Simulation summary

PBEsol run on diffusion of the interstitial N along the coincidence interface of Al3Sc(111) with N-terminated WC-type TaN(0001), near-coincidence 1:4 cell, rotated through 0°, TaN layer under -1.6% and -1.6% in-plane strain (remark: the same calculation in r2SCAN missed its lab check; an idealized interface) finished: ΔEm ([10-1]) = 0.53 eV, ΔEm ([-12-1]) = 0.53 eV, lowest activation energy for migration along the boundary minus that in the bulk = -0.57 eV, migration barrier in the easiest direction minus the bulk's, plus the segregation energy = -0.65 eV
r2SCAN run on hexagonal zirconium [P6_3/mmc], calcium diffusing by the vacancy mechanism, substitutional on the Zr site, paired with V_Zr (remark: not checked against measurements) finished: 3D migration barrier = 0.82 eV, highest saddle-point energy for solute jumps, relative to the most stable solute–vacancy pair = 0.23 eV, solute–vacancy binding enthalpy at 0 K (positive when the pair is bound) = 0.26 eV
PBEsol run on diffusion of the pair of substitutional Cl and a vacancy on Ru sites along the coincidence interface of RuAl(110) with O-terminated α-quartz SiO2(0001), near-coincidence 10:6 cell, rotated through 0°, SiO2 layer under 1.1% and -1% in-plane strain (remark: the same calculation in r2SCAN missed its lab check; an idealized interface; not relaxed in its magnetic state; a lower path may exist; the interface was relaxed in a higher electronic state) finished: ΔEm ([1-10]) = 3.93 eV, lowest activation energy for migration along the boundary minus that in the bulk = 1.56 eV, migration barrier in the easiest direction minus the bulk's, plus the segregation energy = -5.39 eV
r2SCAN run on diffusion of the pair of substitutional Cl and a vacancy on Al sites along the (211) twin boundary in θ-CuAl2 (remark: not checked against measurements; a lower path may exist) finished: ΔEm ([01-1]) = 1.20 eV, in-plane migration barrier perpendicular to [01-1] = 1.20 eV, lowest activation energy for migration along the boundary minus that in the bulk = -0.02 eV, migration barrier in the easiest direction minus the bulk's, plus the segregation energy = -0.54 eV
PBEsol on r2SCAN geometries run on cubic hafnium(IV) carbide [Fm-3m], yttrium diffusing by the vacancy mechanism, substitutional on the Hf site, paired with V_Hf (remark: not checked against measurements; a lower path may be missing; activation energies built on it missed their lab check) finished: 3D migration barrier = 5.19 eV, highest saddle-point energy for solute jumps, relative to the most stable solute–vacancy pair = 3.62 eV
r2SCAN run on cubic scandium sesquioxide, nitrogen hopping between interstitial positions, path: the lowest for long-range travel, charge +3 (remark: not checked against measurements) finished: Em = 0.58 eV
r2SCAN run on diffusion of the interstitial C along the coincidence interface of tetragonal MoSi2(110) with N-terminated TiN(111), near-coincidence 4:9 cell, rotated through 0.1°, TiN layer under 0.9% and 0.6% in-plane strain (remark: this method missed its lab check; an idealized interface; some host atoms leave their sites in the lowest form) finished: ΔEm ([-111]) = 2.12 eV, in-plane migration barrier perpendicular to [-111] = 2.12 eV, lowest activation energy for migration along the boundary minus that in the bulk = 1.60 eV, migration barrier in the easiest direction minus the bulk's, plus the segregation energy = -2.01 eV
PBEsol on r2SCAN geometries run on ZrSi2 [Cmcm], Ni migration by the vacancy mechanism, on Zr's site, paired with a vacancy of Zr, axes c < a < b (remark: not checked against measurements; activation energies built on it missed their lab check) finished: migration barrier Em (∥ [100]) = 3.90 eV, in-plane (010) migration barrier, upper bound = 4.10 eV, upper bound on the 3D migration barrier = 5.43 eV, highest saddle-point energy for solute jumps, relative to the most stable solute–vacancy pair = 1.97 eV
HSE06 run on cubic calcium difluoride [Fm-3m], titanium hopping between interstitial positions, path: the lowest for long-range travel, charge +2 (remark: not checked against measurements) finished: Em = 3.30 eV, pressure derivative of the migration barrier, dE_m/dP = 14.3 Å3
r2SCAN run on diffusion of the pair of substitutional W and a vacancy on Al sites in bulk CsCl-type RhAl (remark: not checked against measurements; not relaxed in its magnetic state) finished: migration energy barrier = 3.74 eV
r2SCAN run on V2AlC [P63/mmc], La migration by the vacancy mechanism, on Al's site, paired with a vacancy of Al (remark: not checked against measurements; activation energies built on it missed their lab check) finished: migration barrier within the (001) plane = 1.54 eV, highest saddle-point energy for solute jumps, relative to the most stable solute–vacancy pair = 1.54 eV
RPBE on r2SCAN geometries run on ZrB2 [P6/mmm], Mg migration by the vacancy mechanism, on Zr's site, paired with a vacancy of Zr (remark: not checked against measurements; activation energies built on it missed their lab check) finished: migration barrier within the (001) plane = 5.10 eV, upper bound on the 3D migration barrier = 7.94 eV, highest saddle-point energy for solute jumps, relative to the most stable solute–vacancy pair = 2.13 eV